Computed values

## low-density a-InGaZnO4 (ρ = 5.24 g/cm³), Ga atom (bonded to 4 O; 3.11 Å from the defect) at an O vacancy (charge 0; the missing O was bonded to 1 In and 2 Zn; nearest metals In at 1.7 Å, Zn at 1.7 Å, Zn at 2.9 Å, Ga at 3.1 Å and Ga at 3.3 Å)
DFT (r2SCAN) results
remark: not checked against measurements; a learned potential made the glass; with the core hole its sign may differ
initial-state Ga 1s binding-energy shift (relative to its element's mean in the defect-free film): 0.32 eV
initial-state Ga 1s binding-energy shift (relative to the same atom without the defect): 0.22 eV